Computed values

Q: What does DFT (r2SCAN) give for monoclinic Al3 B4 Eu1 O12 (space group C2) (T/K = 600)?
A: The frequency below which phonons contribute 50% of κL in 100 nm grains is 163 cm⁻¹ and the frequency below which phonons contribute 90% of κL in 100 nm grains is 434 cm⁻¹.

Task: estimate the r2SCAN+rVV10 result for tetragonal Ag1 As1 Ga2 Se2 (space group I-4m2) (T/K = 300).
Answer: frequency below which phonons contribute 50% of κL in 100 nm grains 66 cm⁻¹ and frequency below which phonons contribute 90% of κL in 100 nm grains 172 cm⁻¹

Q: What does r2SCAN+rVV10 give for tetragonal Br1 O1 Yb1 (space group P4/nmm) (T/K = 600)?
A: The frequency below which phonons contribute 50% of κL in 100 nm grains is 87 cm⁻¹ and the frequency below which phonons contribute 90% of κL in 100 nm grains is 465 cm⁻¹.

Q: What does DFT (r2SCAN) give for CuRhSnS4 (space group Imma) (at 600 K)?
A: The frequency below which phonons contribute 50% of κL in 100 nm grains is 56 cm⁻¹ and the frequency below which phonons contribute 90% of κL in 100 nm grains is 146 cm⁻¹.

Q: What does DFT (r2SCAN) give for monoclinic Nb1 O6 Sr2 Yb1 (space group P2₁/c) (T/K = 300)?
A: The frequency below which phonons contribute 50% of κL in 100 nm grains is 69 cm⁻¹ and the frequency below which phonons contribute 90% of κL in 100 nm grains is 189 cm⁻¹.

Task: estimate the DFT (r2SCAN) result for triclinic Cu4 Ni1 S7 Si2 (space group P1) (T/K = 300).
Answer: frequency below which phonons contribute 50% of κL in 100 nm grains 48 cm⁻¹ and frequency below which phonons contribute 90% of κL in 100 nm grains 71 cm⁻¹

Task: estimate the r2SCAN+rVV10 result for orthorhombic Be1 Br2 (space group Ibam) (T/K = 600).
Answer: frequency below which phonons contribute 50% of κL in 100 nm grains 90 cm⁻¹ and frequency below which phonons contribute 90% of κL in 100 nm grains 451 cm⁻¹

Task: estimate the DFT (r2SCAN) result for hexagonal C1 F1 K1 O3 Zn1 (space group P-6c2) (T/K = 300).
Answer: frequency below which phonons contribute 50% of κL in 100 nm grains 68 cm⁻¹ and frequency below which phonons contribute 90% of κL in 100 nm grains 215 cm⁻¹